Relaxed structures from a DFT study of the aqueous cleavage of the Si-N bond of Si(NH2)(OH)2-N(SiH3)2 (a cluster model of silicon nitride) by F⁻ with NH4⁺; 3 further explicit waters, its parts already together

They can include metastable forms and fragments. Learned potentials proposed many of the starting structures.

The reactants' complex (1 F, 20 H, 3 N, 5 O and 3 Si atoms, singlet), relaxed in B3LYP-D4 in a continuum of water:
32
pbc="F F F"
N -0.256 -1.589 -0.26
Si -0.431 0.154 -0.888
O 0.813 0.275 -1.931
O -0.453 1.073 0.389
N -1.888 0.158 -1.81
Si -3.312 0.826 -1.049
Si -1.884 -0.425 -3.456
F 3.093 0.258 -0.845
N 2.097 1.774 1.13
O 2.371 -1.705 0.774
O -0.748 0.132 2.834
O 1.908 -0.308 3.159
H -0.348 -2.296 -0.999
H -0.955 -1.819 0.456
H 1.754 0.266 -1.551
H -0.691 0.474 1.89
H -3.211 2.294 -0.857
H -3.543 0.198 0.275
H -4.475 0.55 -1.926
H -3.273 -0.749 -3.857
H -1.05 -1.649 -3.547
H -1.344 0.578 -4.408
H 1.076 1.654 0.887
H 0.919 -0.213 3.153
H 2.349 2.762 1.214
H 2.644 1.304 0.364
H 2.735 -1.002 0.176
H 2.285 -1.271 1.652
H 2.148 -0.588 4.055
H -1.295 -0.666 2.784
H 2.272 1.277 2.017
H 0.693 -1.723 0.175

The products' complex (1 F, 20 H, 3 N, 5 O and 3 Si atoms, singlet), relaxed in B3LYP-D4 in a continuum of water:
32
pbc="F F F"
N 0.457 1.953 0.273
Si -1.364 1.215 0.246
O -1.465 1.85 -1.295
O -0.692 -0.282 0.476
N 1.275 -0.731 -1.657
Si 0.643 -0.421 -3.233
Si 2.853 -1.24 -1.185
F -2.972 0.642 0.215
N -2.146 -2.516 0.46
O 1.153 -0.648 2.462
O 0.138 1.657 3.757
O -1.649 2.186 1.586
H 0.941 1.766 1.157
H 0.462 2.968 0.141
H -2.309 1.683 -1.737
H 0.583 -0.681 -0.894
H -0.773 -0.861 -3.302
H 1.446 -1.172 -4.233
H 0.692 1.016 -3.618
H 2.929 -2.691 -0.859
H 3.789 -0.969 -2.304
H 3.297 -0.498 0.025
H -2.815 -2.568 1.232
H -2.557 2.136 1.921
H -1.55 -3.344 0.53
H -2.687 -2.615 -0.403
H 0.52 -0.561 1.707
H 2.026 -0.482 2.076
H -0.519 1.912 3.078
H 0.555 0.852 3.378
H -1.298 -1.109 0.472
H 1.037 1.551 -0.47

An intermediate (1 F, 20 H, 3 N, 5 O and 3 Si atoms, singlet), relaxed in B3LYP-D4 in a continuum of water:
32
pbc="F F F"
N -0.881 0.31 -2.061
Si 0.489 0.239 -0.607
O 0.753 -1.463 -1.045
O -0.866 -0.222 0.429
N 0.192 2.056 -0.321
Si -1.069 2.51 0.754
Si 1.136 3.201 -1.188
F 1.661 0.667 -1.825
N 0.07 -3.279 0.8
O 1.382 -1.6 2.705
O -2.584 -2.233 0.044
O 1.702 0.124 0.676
H -1.752 0.744 -1.747
H -1.116 -0.622 -2.411
H 1.575 -1.583 -1.539
H -0.584 -0.393 1.337
H -0.917 1.989 2.14
H -2.438 2.148 0.289
H -1.079 3.997 0.887
H 2.601 3.099 -0.943
H 0.752 4.578 -0.76
H 0.933 3.176 -2.665
H -0.96 -3.239 0.824
H 0.472 -2.876 1.67
H 0.394 -2.649 0.002
H 0.385 -4.245 0.673
H 1.559 -0.951 1.965
H 2.256 -1.873 3.022
H -1.999 -1.432 0.147
H -3.383 -2.03 0.553
H 1.865 0.998 1.055
H -0.547 0.855 -2.859

An intermediate (1 F, 20 H, 3 N, 5 O and 3 Si atoms, singlet), relaxed in B3LYP-D4 in a continuum of water:
32
pbc="F F F"
N -2.211 -1.066 -1.146
Si -0.775 -0.052 -0.254
O -0.599 0.953 -1.682
O -0.953 -1.029 1.174
N 0.593 1.092 0.683
Si 1.694 1.928 -0.455
Si -0.073 2.139 1.971
F -1.996 1.03 0.334
N 2.317 -0.7 2.124
O -0.148 -0.018 -4.163
O -0.819 -3.718 1.012
O 0.42 -1.15 -0.817
H -2.239 -2.035 -0.818
H -3.138 -0.665 -0.975
H -1.201 1.709 -1.7
H -1.65 -0.722 1.767
H 2.193 1.014 -1.497
H 2.857 2.373 0.359
H 1.047 3.133 -1.008
H 1.084 2.654 2.748
H -0.936 1.36 2.878
H -0.779 3.289 1.373
H 1.841 -1.086 2.942
H 3.191 -0.29 2.459
H -0.855 -2.727 1.064
H 2.571 -1.495 1.534
H -0.79 -0.733 -4.283
H -0.341 0.341 -3.259
H -0.213 -3.898 0.279
H 1.208 0.393 1.2
H 0.781 -0.927 -1.684
H -2.082 -1.095 -2.161

An intermediate (1 F, 20 H, 3 N, 5 O and 3 Si atoms, singlet), relaxed in B3LYP-D4 in a continuum of water:
32
pbc="F F F"
N -0.771 -0.281 -1.823
Si 0.691 -0.871 -0.586
O 1.471 -1.319 -1.994
O 0.683 0.705 -0.044
N -0.357 -2 0.248
Si -0.068 -2.24 1.952
Si -1.567 -3.003 -0.489
F 2.048 -1.285 0.384
N 2.353 1.541 1.851
O 0.663 2.851 -1.761
O -2.102 3.116 -1.219
O -1.765 1.428 1.025
H -1.08 -0.991 -2.493
H -0.436 0.502 -2.392
H 2.353 -1.691 -1.848
H -0.86 1.18 0.718
H 0.978 -3.253 2.244
H -1.337 -2.735 2.549
H 0.291 -0.968 2.619
H -1.234 -3.231 -1.918
H -2.925 -2.399 -0.433
H -1.618 -4.311 0.208
H 1.356 0.973 0.685
H -1.627 1.894 1.862
H 3.336 1.472 1.575
H 2.251 0.994 2.709
H -1.156 3.117 -1.483
H 1.205 3.561 -1.385
H -2.101 2.566 -0.406
H 0.741 2.101 -1.124
H 2.185 2.518 2.102
H -1.601 0.062 -1.332

An intermediate (1 F, 20 H, 3 N, 5 O and 3 Si atoms, singlet), relaxed in B3LYP-D4 in a continuum of water:
32
pbc="F F F"
N -2.234 1.699 -0.379
Si -0.307 1.049 -0.177
O 1.35 0.672 0.198
O -0.076 2.641 0.316
N -0.258 0.738 -1.92
Si 0.462 1.933 -2.944
Si -0.943 -0.731 -2.526
F 0.423 -2.02 1.984
N 1.81 0.065 2.853
O 2.026 -2.066 -0.098
O -1.338 -3.672 2.992
O -1.013 -0.178 0.699
H -2.632 1.989 0.518
H -2.3 2.505 -1.006
H 1.632 -0.228 -0.07
H 0.841 2.817 0.574
H 1.801 2.342 -2.447
H -0.366 3.168 -3.023
H 0.609 1.39 -4.317
H -0.849 -0.74 -4.007
H -2.375 -0.866 -2.147
H -0.244 -1.938 -2.011
H 1.295 -0.847 2.739
H 1.761 0.513 1.903
H 1.352 0.655 3.554
H 2.783 -0.097 3.128
H 1.538 -2.436 -0.849
H 1.415 -2.17 0.678
H -2.202 -3.282 2.794
H -0.68 -3.037 2.604
H -0.431 -0.843 1.141
H -2.851 0.975 -0.755

An intermediate (1 F, 20 H, 3 N, 5 O and 3 Si atoms, singlet), relaxed in B3LYP-D4 in a continuum of water:
32
pbc="F F F"
N 0.385 -1.83 1.205
Si 0.322 -0.569 -0.308
O 0.383 -1.902 -1.282
O -1.098 0.099 0.194
N 1.769 0.255 0.216
Si 1.698 1.324 1.587
Si 3.16 0.333 -0.831
F -0.775 -0.974 -3.509
N -2.379 -0.514 2.416
O -1.243 2.585 -0.958
O -2.979 -0.633 -1.968
O 0.248 0.516 -1.891
H 0.412 -1.392 2.13
H -0.416 -2.47 1.203
H 0.058 -1.774 -2.204
H -1.571 -0.17 1.074
H 0.958 2.579 1.292
H 3.087 1.683 1.965
H 1.024 0.659 2.731
H 3.275 1.642 -1.525
H 3.076 -0.741 -1.847
H 4.393 0.147 -0.026
H -3.14 0.154 2.562
H -0.211 0.017 -2.68
H -2.806 -1.444 2.394
H -1.793 -0.479 3.254
H -1.382 1.834 -0.337
H -0.725 3.232 -0.455
H -2.495 -0.338 -1.173
H -2.258 -0.802 -2.62
H -0.2 1.388 -1.748
H 1.223 -2.415 1.138

An intermediate (1 F, 20 H, 3 N, 5 O and 3 Si atoms, singlet), relaxed in B3LYP-D4 in a continuum of water:
32
pbc="F F F"
N -1.233 -0.054 -1.582
Si 0.327 -0.541 -0.35
O 1.064 -1.001 -1.799
O 0.32 0.996 0.167
N -0.653 -1.727 0.508
Si -0.262 -1.991 2.185
Si -1.857 -2.752 -0.199
F 1.747 -0.988 0.549
N 1.943 1.643 2.032
O 0.578 2.972 -1.564
O 1.29 1.185 -3.609
O -1.945 1.795 1.327
H -1.534 -0.759 -2.261
H -0.945 0.757 -2.136
H 1.953 -1.362 -1.666
H -1.101 1.487 0.888
H 0.814 -2.991 2.407
H -1.483 -2.517 2.854
H 0.112 -0.727 2.861
H -1.518 -3.055 -1.613
H -3.216 -2.143 -0.191
H -1.927 -4.027 0.556
H 1.238 1.344 1.196
H -2.288 1.006 1.772
H 2.915 1.479 1.753
H 1.746 1.081 2.865
H 1.259 0.369 -3.067
H 1.323 3.512 -1.261
H 1.071 1.892 -2.959
H 0.487 2.24 -0.88
H 1.833 2.633 2.271
H -2.058 0.244 -1.054
